Calculated properties

r2SCAN run on low-density a-InGaZnO4 (ρ = 5.53 g/cm³), O atom (bonded to 1 In and 2 Zn; 1.88 Å from the defect) at interstitial H (charge -1; as a hydroxyl; nearest metals Zn at 2.3 Å, In at 2.5 Å, In at 2.6 Å, In at 3.0 Å and Ga at 3.5 Å) (remark: such values missed their lab check; a learned potential made the glass; metals trap two of the electrons, and in HSE06 such forms are almost never as stable as charge +1; includes a lasting rearrangement of the glass) finished: quadrupole coupling C_Q of ¹⁷O = 3.51 MHz, field-gradient asymmetry η = 0.63
HSE06 (partly with r²SCAN force constants) + T-matrix and Boltzmann transport run on β-Si3N4 (P63/m), Ga on Si's site, charge -1, no free-carrier scattering, 1e20 defects/cm³, averaged over directions (remark: the same calculation in r2SCAN missed its lab check on dopants that give free carriers; the defect's scattering is probably a little low; this method makes the pure crystal's conductivity far too high; a defect's relative effect may be much too large) finished: reduction of the lattice thermal conductivity at 300 K = 54 %
optB88-vdW//rev-vdW-DF2 run on reaction RhCp(CO)2* → RhCp(CO)* + CO* on Rh(111) precovered with 5.1 H per nm², 1.57 nm² surface supercell (remark: the same calculation in rev-vdW-DF2 missed its lab check on clean surfaces' barriers) finished: activation barrier from the adsorbed reactant = 0.08 eV, energy of the transition state relative to the gas-phase reactant = -3.05 eV, energy of the transition state less that on the clean surface, both relative to the gas = 0.08 eV
scalar-relativistic r²SCAN run on an isolated pair of neutral F and Fe atoms, lowest electronic state found finished: energy of the next electron configuration found above the lowest (0.15 Å apart) = 0.78 eV, energy of the next electron configuration found above the lowest (0.2 Å apart) = 0.94 eV, energy of the next electron configuration found above the lowest (0.3 Å apart) = 0.84 eV, energy of the next electron configuration found above the lowest (0.4 Å apart) = 0.30 eV, energy of the next electron configuration found above the lowest (0.45 Å apart) = 0.61 eV, energy of the next electron configuration found above the lowest (0.5 Å apart) = 0.82 eV
transition-state theory on optB88-vdW//r²SCAN+rVV10 run on amorphous SiO2 with 4.1 OH/nm², reaction O-H* + RuO4 → O-RuO3(OH)* at a full inhibitor layer of trimethoxy(propyl)silane (bound by Si(nPr)(OMe)3 + H* → SiC5H13O2* + CH4O; 2.8 per nm²), at a gas pressure of 10 Pa, in a 1.45 nm² simulation cell (remark: not checked against measurements; an unconfirmed saddle; one patch of a glass that a learned potential made; the slab has a lower form; with estimated vibrations) finished: log10 of the rate constant of the reaction from the adsorbed state in s⁻¹ (250 °C) = -6.2
PBEsol run on cubic Mo (Im-3m), shear plane (123), shear direction [-1-11], remaining stresses zero (remark: not checked against measurements) finished: engineering shear strain at the peak stress = 17.5 %
ωB97X-D3(BJ) run on the reactant complex of the gas-phase oxygen transfer MoI4 + N2O → MoOI4 + N2, triplet finished: entropy at 298 K and 1 bar relative to the separated reactants = -110.8 J/(mol K), total Hirshfeld charge on the first reactant's atoms = 0.00 e, net spin population on the first reactant's atoms = 2.00
PBEsol ΔSCF on r²SCAN+rVV10 geometries run on Ru(0001)-p(2×2)-O (θ = 1/4, hcp sites), Cl atom (bonded to Ta; one of 2 alike) of intact adsorbed TaCl5, coverage 0.99 × 10¹⁴ cm⁻² (remark: not checked against measurements) finished: core-level Cl 2p3/2 binding-energy shift (relative to Cl bonded to Ta in gaseous TaCl5, 2.27 Å from its heavy neighbour, after adding the adsorbate-free surface's work function) = -2.95 eV
PBEsol run on polar orthorhombic HfO2 (space group 29) with cation-site Ca at 3.12% and compensating O vacancies on 1.56% of the O sublattice, (001) film, 0% biaxial strain, one Hf31CaO63 SQS (remark: not checked against measurements) finished: computed band gap (counting any defect levels) = 3.64 eV
rev-vdW-DF2 run on chlorinated α-Al2O3(0001), with 5.1 terminal Cl and 5.1 bridging OH per nm², band of the O-H stretch of OH bonded to three Al (7 modes per cell), 1.4 nm² supercell (remark: such values missed their lab check in r2SCAN+rVV10) finished: harmonic wavenumber (intensity-weighted mean) = 3471 cm-1
r²SCAN+rVV10 run on individual Ru adatom on Cu(100) in the presence of 0.25 ML of coadsorbed N (remark: the added element's arrangement is assumed) finished: distance to the nearest N atom (at the easiest hop's saddle) = 1.81 Å, height above the clean surface's outermost atom (at the easiest hop's saddle) = 1.36 Å, Bader charge (at the easiest hop's saddle) = 0.41 e, magnitude of its Hirshfeld spin moment (at the easiest hop's saddle) = 2.07 μB
DD-r²SCAN run on zinc-blende SiGe, Fe interstitial defect (Fe_i), ordered compound, not a random alloy, M_tot(q = +1) = 3 μB, M_tot(q = 0) = 2 μB (remark: such values missed their lab check) finished: emission width at 0 K (electron capture at charge +1) = 0.11 eV, emission width at 0 K (hole capture at charge 0) = 0.11 eV
rev-vdW-DF2//PBE0-D3(BJ) run on the gas-phase reaction Al(CH3CH(CH2)CH3)2(CH3) → Al(CH3CH(CH2)CH3)(CH3)2 + CH3CHCH2 (remark: not checked against measurements) finished: reaction enthalpy at 298 K = 73.2 kJ/mol
rev-vdW-DF2//r²SCAN+rVV10 run on clean (001) surface of silicon with 2×1 periodicity, reaction SiCl4(g) → SiCl3* + Cl* (dissociative adsorption; the two halves go to the two atoms of one dimer) at whichever two nearby dimer atoms give the lowest path (bare Si and bare Si), surface cell area 2.36 nm² (remark: not checked against measurements) finished: adsorption energy before reaction (negative if bound) = -0.42 eV, reaction energy (from the separated reactants to the product) = -2.43 eV
ωB97M-V//ωB97X-D3(BJ) run on gaseous LaO, name: lanthanum monoxide (remark: the ion may have a lower form) finished: La 6s share of the extra electron's orbital in the relaxed anion = 82 %, share of the extra electron's orbital in the relaxed anion that lies outside the free atoms' occupied shells = 15 %, root-mean-square radius of the extra electron's orbital in the relaxed anion = 3.1 Å
r2SCAN run on amorphous phase of In-Ga-Zn-O with 3:1:2 cation stoichiometry, O atom (bonded to 2 Ga and 2 Zn at 1.87 to 2.14 Å), no defects, quench #5 (remark: such values missed their lab check; a learned potential made the glass) finished: quadrupole coupling C_Q of ¹⁷O = 3.40 MHz, field-gradient asymmetry η = 0.67